Calculated properties

| compound | symmetry | method | max. principal κL (300 K, BTE, r2SCAN) [W/m-K] |
|---|---|---|---|
| orthorhombic HgCu2SiS4 | Pmn21, orthorhombic | r2SCAN | 1.70 |
| rhombohedral ordered CdSe0.5S0.5 | R3m, rhombohedral | r2SCAN+rVV10 | 6.01 |